{"formula": "water-solvated [Cu(C2H4NO2)(H2O)] complex", "case": "distorted T-shaped, singlet, ligand bound by 1 O on N and 1 carbonyl O, protonated at amide N; ligand, in any protonation state: acetohydroxamate", "xc": "ωB97M-V/SMD//B3LYP-D4 with no outer waters", "Cu IAO atomic charge [e]": 0.72, "intrinsic atomic orbital charge on the acetohydroxamate ligand [e]": -0.82, "intrinsic atomic orbital (IAO) charge of the aqua ligand [e]": 0.10, "intrinsic atomic orbital (IAO) charge of the most positive hydrogen [e]": 0.442}